DFT results

HSEsol run on Ga2GePd8 in Immm, (010) facet, 10.5 Å thick layer finished: theoretical band-gap energy = 0.00 eV
PET-OMat-S (machine-learned potential) run on Hf2NiZr in Pnma finished: volume = 19.7 Å^3/atom
r2SCAN+rVV10 run on CaTlBr3 in P21/m, sheet, 1 layer finished: conduction-band effective mass = 1.08 m_0
r2SCAN+SOC run on AgCu2 in P3112, (11-20) facet, 8.4 Å thick layer (remark: doubtful: it includes the strain energy of another functional's geometry) finished: surface formation energy = 1.38 J/m²